DFT results

TmCuO2 [R-3m]; DD-r²SCANH (remark: 4f levels left out); excess of the least direct gap over the band gap by DD-r2SCANH: 0.08 eV
Ba3SrNb2O9 [P-3m1, #164]; DD-r²SCANH with spin-orbit coupling; excess of the least direct gap over the band gap by DD-r2SCANH: 0.06 eV
InAlSb2 [P-4m2]; DD-r²SCANH with spin-orbit coupling; excess of the least direct gap over the band gap by DD-r2SCANH: 0.02 eV
MgZn2S3 [Cmc21, #36]; DD-r²SCANH with spin-orbit coupling; excess of the least direct gap over the band gap by DD-r2SCANH: 0.00 eV
BaCa2(AsO4)2 [R-3, #148]; DD-r²SCANH with spin-orbit coupling; excess of the least direct gap over the band gap by DD-r2SCANH: 0.06 eV
PbSn3O8 [Immm]; DD-r²SCANH with spin-orbit coupling; excess of the least direct gap over the band gap by DD-r2SCANH: 0.00 eV
ScInS3 [Cmc21, #36]; DD-r²SCANH with spin-orbit coupling; excess of the least direct gap over the band gap by DD-r2SCANH: 0.09 eV
baddeleyite-type NbON [P21/c]; DD-r²SCANH with spin-orbit coupling; excess of the least direct gap over the band gap by DD-r2SCANH: 0.13 eV
Sr2Cu2ZrS5 [C2/m, #12]; DD-r²SCANH with spin-orbit coupling; excess of the least direct gap over the band gap by DD-r2SCANH: 0.24 eV
NaInTe2 [I4/mcm, #140]; DD-r²SCANH with spin-orbit coupling; excess of the least direct gap over the band gap by DD-r2SCANH: 0.27 eV
B-type yttrium oxide; DD-r²SCANH with spin-orbit coupling; excess of the least direct gap over the band gap by DD-r2SCANH: 0.21 eV
NdScI3 [C2/m, #12]; DD-r²SCANH (remark: 4f levels left out); excess of the least direct gap over the band gap by DD-r2SCANH: 0.27 eV
Ca5P8 [C2/m]; DD-r²SCANH; excess of the least direct gap over the band gap by DD-r2SCANH: 0.03 eV
Ca3ZnTe4 [P-43m, #215]; DD-r²SCANH with spin-orbit coupling; excess of the least direct gap over the band gap by DD-r2SCANH: 0.00 eV
Y3CuGeSe7 [P63, #173]; DD-r²SCANH with spin-orbit coupling; excess of the least direct gap over the band gap by DD-r2SCANH: 0.01 eV
AgIn5S8 [F-43m, #216]; DD-r²SCANH with spin-orbit coupling; excess of the least direct gap over the band gap by DD-r2SCANH: 0.05 eV